First-principles data

Crystal; Case; Functional; Remark; C_Q(¹⁷O) [MHz]
amorphous InGaZnO4 of low density (5.53 g/cm³); "O atom (bonded to 3 In and 1 Zn; 3.20 Å from the defect) at an O vacancy holding two H (charge 0; as two H on metals; the missing O was bonded to 1 In, 1 Ga and 1 Zn; nearest metals Zn at 2.6 Å, In at 2.6 Å, Ga at 2.7 Å, Zn at 2.9 Å and Zn at 3.2 Å)"; HSE06 on r2SCAN geometries; "such values missed their lab check; a learned potential made the glass"; -2.17